Computed values

## the reaction H2O2* → OOH* + H* on Rh(111) precovered with 1.9 (EtCp) per nm², 1.57 nm² cell
RPBE//rev-vdW-DF2 results
remark: a reactant or product has no intact minimum; the clean surface's cell may differ in width; the clean surface's value is doubtful
ΔE<sub>TS</sub> relative to the clean surface (gas-phase reference for both): -0.17 eV

## the reaction MoCp2Cl2* → Mo(cyclo[CCHCHCHCH])CpCl2* + H* on Mo(110) precovered with 14.3 Zn per nm², 1.75 nm² cell
rev-vdW-DF2 results
remark: this method missed its lab check on clean surfaces' barriers; the barrier may be too high, as the path starts above the reactants' lowest state; it binds differently on the clean surface
ΔE<sub>TS</sub> relative to the clean surface (gas-phase reference for both): 2.39 eV

## reaction Ru(dmpd)2* → Ru(dmpd)* + dmpd* on Ru(0001) precovered with 7.5 O per nm², 1.59 nm² cell, dmpd: 2,4-dimethylpentadienyl
optB88-vdW//rev-vdW-DF2 results
remark: the same calculation in rev-vdW-DF2 missed its lab check on clean surfaces' barriers; the barrier may be far too high, as the path may not begin at the reactant's lowest pose; the clean surface's value is doubtful; DFT didn't follow the whole path; the saddle is mainly another motion than the bond's breaking; it binds differently on the clean surface
ΔE<sub>TS</sub> relative to the clean surface (gas-phase reference for both): 0.77 eV

## reaction Ir(hfac)(CO)<sub>2</sub>* → Ir(hfac)(CO)* + CO* on Ir(211) precovered with 7.7 O per nm², 1.82 nm² cell, hfac: hexafluoroacetylacetonate
optB88-vdW//rev-vdW-DF2 results
remark: the same calculation in rev-vdW-DF2 missed its lab check on clean surfaces' barriers; the barrier may be far too high, as the path may not begin at the reactant's lowest pose; it binds differently on the clean surface
ΔE<sub>TS</sub> relative to the clean surface (gas-phase reference for both): 3.37 eV